MgB2S4 (space group I4/m, tetragonal), (101) surface plane, 12.3 Å thick layer | HISS | calculated electronic band gap: 3.86 eV
InZn2Sb2 (space group P-3m1, trigonal), (11-20) surface plane, 6.5 Å thick layer | DFT (r2SCAN) | mean nearest-neighbor separation: 2.750 Å | distance between the top and bottom atomic planes of the slab: 4.739 Å | shortest interatomic distance: 2.646 Å
SrGe2I6, neutral antisite Ge on the I sublattice (next to 1 Ge and 2 Sr) in a sheet, 27-atom supercell | hybrid DFT (HSE06) (remark: doubtful) | EA: 4.40 eV
Cu2Fe3Ni3 (space group Cmmm, orthorhombic) | WC (remark: doubtful: it includes the strain energy of another functional's geometry) | energy of mixing ΔE_mix (reference states: Ni3Cu5 and Ni3Fe5, both in space group Cmmm): 28.67 meV/atom
Ru2Al3 (space group I4/mmm), Li substituting for Ru, 10% Li | DFT (r2SCAN) | unit cell dimension a: 3.074 Å | lattice parameter c: 14.40 Å | avg. dopant–NN distance (14 neighbors): 2.802 Å | lattice volume change on a per-atom basis: 0.667 %
BiBa3AsS8 (space group P3m1, trigonal) | hybrid DFT (HSE06) | average volume per atom: 28.6 Å3/atom
Nb4ScLu3Si4 (space group I4mm, tetragonal) | HSE03 | density of electronic states g(E) within roughly 0.4 eV on either side of the Fermi level: 0.658 states/eV per atom
RhIr (space group Pmmn, orthorhombic), neutral antisite Ir on the Rh sublattice, 32-atom supercell, Ir-rich conditions | DFT (PBEsol) | E_f: -0.03 eV
InRbP (space group C2/m, monoclinic), (010) surface plane, 6.2 Å thick layer | DFT (PBEsol) | EA: 2.70 eV
Sn3ZnMg4 (space group P4/mmm, tetragonal), (110) surface plane, 11.3 Å thick layer | HISS (remark: doubtful: it includes the strain energy of another functional's geometry) | surface energy γ: 0.60 J/m^2
Li2RaSnSe4 (space group I-42m), (100) surface, 10.7 Å film | TASK | EA: 3.45 eV
In3Te (space group P4/mmm), (110) surface, 8.3 Å film | DFT (r2SCAN) | mean nearest-neighbor separation: 3.305 Å | distance between the top and bottom atomic planes of the slab: 5.958 Å | shortest interatomic distance: 3.281 Å
Ni2La3Ge2 (space group Immm, orthorhombic) | DFT (PBEsol) | average volume per atom: 22.8 Å3/atom
ScHfCo2 (space group P4/mmm) | HISS | net spin moment: 0.26 μB/atom
Rh4Ir (space group I4/m, tetragonal) | DFT (r2SCAN) | average volume per atom: 13.8 Å3/atom
HfY4N5 (space group I4/m, tetragonal), S replacing N (next to 2 Hf and 4 Y), 1 of 15 replaced | DFT (r2SCAN) (remark: doubtful) | substitution energy: 0.87 eV